Computed values

| compound | space group | system | theory | remark | E_surf [J/m²] |
|---|---|---|---|---|---|
| hexagonal NaNbS₂(0001) slab | P6₃/mmc, #194 | terminated by half a layer of Na, with S beneath | DFT (r2SCAN) | The ionisation energy lies outside the usual range, so it may be wrong | 0.78 |
| L10 FePd(100) slab | - | terminated by half a layer of Fe, with Pd beneath | DFT (r2SCAN) | - | 2.08 |
| α-FeP4 | P21/c | (010) surface, ending in 2 P over Fe, 2 P, 2 P, Fe, 2 P, 2 P and Fe | DFT (r2SCAN) | - | 1.51 |
| monoclinic Rb₂NaMnO₄(100) slab | P2₁/m, #11 | Na-terminated, with 2 O beneath | r2SCAN+U | - | 0.40 |
| hexagonal Sc₂SbTe(10-10) slab | P6₃/mmc, #194 | terminated by Te (out of Sc₂Te), with 2 Sc (out of Sc₂Te) and 2 Sb beneath | r2SCAN+rVV10 | - | 0.88 |
| akimotoite (MgSiO₃) | R-3, #148 | (0001) face, Mg-terminated, with 3 O beneath | DFT (r2SCAN) | - | 1.22 |
| tetragonal Sc₃RuGa₂(100) slab | P4/mmm, #123 | terminated by half a layer of Sc, with RuGa₂ beneath | DFT (r2SCAN) | - | 1.87 |
| rhombohedral NaYbS₂(10-11) slab | R-3m, #166 | terminated by half a layer of S, with half a layer of Yb, half a layer of S and Na beneath | DFT (r2SCAN) | - | 0.76 |
| tetragonal ThB₄(211) slab | P4/mbm, #127 | B-terminated, with B and ThB₄ beneath | DFT (r2SCAN) | - | 2.01 |
| orthorhombic HfFeSi(101) slab | Pnma, #62 | HfSi-terminated, with Hf beneath | DFT (r2SCAN) | - | 2.45 |
| crednerite (CuMnO₂) | - | (31-1) face, CuMnO₂-terminated, with CuMnO₂ beneath | r2SCAN+U | - | 1.05 |
| triclinic Zn₂V₂O₇(01-1) slab | P-1, #2 | O-terminated, with 2 O beneath | DFT (r2SCAN) | - | 0.50 |
| tetragonal Ir₅Sn₇(110) slab | I4mm, #107 | terminated by half a layer of Sn, with Sn beneath | DFT (r2SCAN) | - | 1.32 |
| ZrSi2 | Fddd | (111) surface, ending in Si over Si and Zr | DFT (r2SCAN) | - | 1.17 |
| tetragonal Sc₅Si₂Te(101) slab | I4/mcm, #140 | terminated by half a layer of Sc, with Sc and Si beneath | DFT (r2SCAN) | - | 1.34 |
| orthorhombic Sc₅Sb₄Te(011) slab | Immm, #71 | terminated by half a layer of Te, with Sc beneath | r2SCAN+rVV10 | - | 0.89 |
| orthorhombic SrPdIn₄(010) slab | Cmcm, #63 | terminated by half a layer of In, with In beneath | DFT (r2SCAN) | - | 0.76 |
| tetragonal Al₂AsP(102) slab | I-42d, #122 | Al₂AsP-terminated, with Al₂AsP beneath | DFT (r2SCAN) | - | 0.94 |
| orthorhombic BaY₂NiO₅(010) slab | Immm, #71 | terminated by 2 O, with BaY₂NiO beneath | r2SCAN+U | - | 1.07 |
| orthorhombic Hf₂CuGe₄(001) slab | Cmcm, #63 | Hf₂CuGe₄-terminated, with Hf₂CuGe₄ beneath | DFT (r2SCAN) | - | 1.54 |
| MoSi2-type Ti₂Zn(101) slab | I4/mmm, #139 | terminated by half a layer of Zn, with Ti beneath | DFT (r2SCAN) | - | 2.17 |
| CaAuAl | Pnma | (101) surface, ending in CaAu over Ca | DFT (r2SCAN) | - | 0.78 |
| orthorhombic LaSi₃N₅(010) slab | P2₁2₁2₁, #19 | N-terminated, with Si beneath | DFT (r2SCAN) | - | 2.45 |
| orthorhombic SrHg₂(101) slab | Imma, #74 | Sr-terminated, with 2 Hg beneath | DFT (r2SCAN) | - | 0.77 |